First-principles data

Q: What does r2SCAN meta-GGA give for Ru$_3$LuC [Pm$\bar{3}$m, no. 221]?
A: The volumetric mass density is 11.76 g/cm³, the signed distance to the hull of all other phases (positive above) is -35 meV/atom, the cohesive energy E$_c$ is 6.45 eV atom⁻¹ and the total DOS at the Fermi energy is 0.46 per eV per atom.

Q: What does r2SCAN meta-GGA give for PtY$_2$Lu [P2$_1$/c, no. 14]?
A: The volumetric mass density is 8.41 g/cm³, the signed distance to the hull of all other phases (positive above) is 20 meV/atom, the cohesive energy E$_c$ is 5.33 eV atom⁻¹ and the total DOS at the Fermi energy is 0.91 per eV per atom.

Task: estimate the r2SCAN meta-GGA result for Al$_3$Ru [P4$_2$/mnm, no. 136].
Answer: volumetric mass density 4.38 g/cm³, signed distance to the hull of all other phases (positive above) 79 meV/atom and cohesive energy E$_c$ 4.79 eV atom⁻¹

Task: estimate the r2SCAN meta-GGA result for Cu$_8$Cs$_3$Se$_6$ [C2/m, no. 12].
Answer: volumetric mass density 5.99 g/cm³, signed distance to the hull of all other phases (positive above) 17 meV/atom, cohesive energy E$_c$ 3.41 eV atom⁻¹ and total DOS at the Fermi energy 0.32 per eV per atom

Task: estimate the r2SCAN+rVV10 result for Cu$_3$Sr$_2$LiSe$_4$ [Pmc2$_1$, no. 26].
Answer: volumetric mass density 5.62 g/cm³, signed distance to the hull of all other phases (positive above) 31 meV/atom and cohesive energy E$_c$ 4.08 eV atom⁻¹

Task: estimate the r2SCAN meta-GGA result for Pd$_2$Ca$_2$H [I4/mmm, no. 139].
Answer: volumetric mass density 5.50 g/cm³, cohesive energy E$_c$ 3.58 eV atom⁻¹ and total DOS at the Fermi energy 0.289 per eV per atom

Q: What does r2SCAN+D4 give for Cu2IBr [P4/nmm]?
A: The volumetric mass density is 5.76 g/cm³ and the signed distance to the hull of all other phases (positive above) is 50 meV/atom.

Task: estimate the r2SCAN meta-GGA result for Gd$_4$Cs$_6$O$_9$ [P$\bar{3}$m1, no. 164].
Answer: volumetric mass density 5.51 g/cm³, signed distance to the hull of all other phases (positive above) 80 meV/atom and cohesive energy E$_c$ 4.87 eV atom⁻¹